Computed values

According to r²SCAN+rVV10, polar orthorhombic (Pca21) Hf0.5Zr0.5O2 ((111) film at +1% biaxial strain, one quasi-random Hf16Zr16O64 cell, uniform polarization reversal through the tetragonal structure) has an average relative displacement of anions and cations on polarization reversal of 0.556 Å and a mean effective charge of an anion over its switching displacement of -1.95 e. According to r²SCAN+rVV10, Ga,Sc-codoped polar orthorhombic (Pca2_1) Hf$_{0.5}$Zr$_{0.5}$O$_{2}$ with Ga on 3.12% and Sc on 3.12% of the cation sites and compensating vacancies on 1.56% of the O sites (zero pressure, single Hf$_{15}$Zr$_{15}$GaScO$_{63}$ SQS realization, uniform (no nucleation or domain walls) switching via Pbcm with through-plane O displacement past the cations) has an average relative displacement of anions and cations on polarization reversal of 0.716 Å and a mean effective charge of an anion over its switching displacement of -2.02 e. According to r²SCAN+rVV10, Ce-alloyed polar Pca2₁ HfO$_{2}$ with Ce on 6.25% of cation sites ((111) layer under equibiaxial strain of -1%, one Hf$_{30}$Ce$_{2}$O$_{64}$ special quasi-random cell, domain-wall-free switching through Pbcm with oxygen displaced across the cation layers) has an average relative displacement of anions and cations on polarization reversal of 0.691 Å and a mean effective charge of an anion over its switching displacement of -2.05 e. At the r²SCAN+rVV10 level, polar orthorhombic (Pca21) HfO2 with Si on 6.25% of the cation sites and uncompensated vacancies on 3.12% of the O sites (stress-free, one quasi-random Hf30Si2O62 cell, uniform polarization reversal with oxygen crossing the cation planes, through Pbcm) shows an average relative displacement of anions and cations on polarization reversal of 0.776 Å and a mean effective charge of an anion over its switching displacement of -2.09 e. According to r²SCAN+rVV10, Y,Ce-codoped polar orthorhombic (Pca2_1) ZrO$_{2}$ with Y on 6.25% and Ce on 3.12% of the cation sites and compensating vacancies on 1.56% of the O sites (zero pressure, single Zr$_{29}$Y$_{2}$CeO$_{63}$ SQS realization, uniform (no nucleation or domain walls) switching via Pbcm with through-plane O displacement past the cations) has an average relative displacement of anions and cations on polarization reversal of 0.734 Å and a mean effective charge of an anion over its switching displacement of -2.03 e. At the r²SCAN+rVV10 level, polar orthorhombic (Pca21) HfO$_{2}$ with Ca on 6.25% of the cation sites and compensating vacancies on 3.12% of the O sites (stress-free, one SQS (Hf$_{30}$Ca$_{2}$O$_{62}$), homogeneous switching, polar layers become spacers and spacers become polar) shows an average relative displacement of anions and cations on polarization reversal of 0.516 Å and a mean effective charge of an anion over its switching displacement of -1.96 e. According to r²SCAN+rVV10, wurtzite GaN with 8.33% La on the cation sublattice ((0001) film with ε$_{xx}$ = ε$_{yy}$ = +2% in the film plane, one Ga$_{44}$La$_{4}$N$_{48}$ SQS supercell, all dipoles reversed together via the layered hexagonal structure) has an average relative displacement of anions and cations on polarization reversal of 1.200 Å and a mean effective charge of an anion over its switching displacement of -3.05 e. According to r²SCAN+rVV10, Ce-alloyed polar Pca2₁ Hf$_{0.5}$Zr$_{0.5}$O$_{2}$ with Ce on 6.25% of cation sites (Hf$_{15}$Zr$_{15}$Ce$_{2}$O$_{64}$ SQS (one configuration), (001) film strained biaxially by +2%, collective polarization reversal, o-t-o path) (remark: the tetragonal structure is no minimum here, so the path may pass by others) has an average relative displacement of anions and cations on polarization reversal of 0.514 Å and a mean effective charge of an anion over its switching displacement of -1.86 e.